Simulation summary

We ran LDA on stannite-type Cu2S4SnZn (ε_[100] = +1.5%, uniaxial) and found that its strain energy is 0.749 meV/atom and its uniaxial stress σ (positive in tension) is 0.866 GPa. When Pb4SSe2Te (No. 8) (ε_[001] = -1%, uniaxial) is calculated with PET-MAD-S 1.6 (machine-learned potential), the strain energy is 0.381 meV/atom and the uniaxial stress σ (positive in tension) is -0.408 GPa. When In4GaP3Sb2 (R3m) (-0.8% biaxial strain in the (11-20) plane) is calculated with BLYP+D3, the strain energy is 1.080 meV/atom and the average of the two in-plane principal stresses (tension taken as positive) is -0.741 GPa. We ran GFN1-xTB (tight binding) on Ag5BrI4 (I4/mmm) (-1% biaxial strain in the (110) plane) and found that its strain energy is 1.892 meV/atom and its average of the two in-plane principal stresses (tension taken as positive) is -1.115 GPa. We ran MACE-MPA-0 (machine-learned potential) on Al2As3In3Sb2 (No. 160) ((10-10) biaxial strain, ε = -1.5%) and found that its strain energy is 3.554 meV/atom and its average of the two in-plane principal stresses (tension taken as positive) is -1.292 GPa. When AtH2Na3 (No. 139) ((001) biaxial strain, ε = -1%) is calculated with rev-vdW-DF2, the strain energy is 3.133 meV/atom and the average of the two in-plane principal stresses (tension taken as positive) is -0.553 GPa. When AlGaNP (No. 156) (ε_[11-20] = -0.75%, uniaxial) is calculated with SOGGA11, the strain energy is 0.418 meV/atom and the uniaxial stress σ (positive in tension) is -1.149 GPa. When In3Al4P7 (R3m) (+1.2% uniaxial strain along [1-100]) is calculated with PBEsol+D3(BJ), the strain energy is 1.057 meV/atom and the uniaxial stress σ (positive in tension) is 1.266 GPa.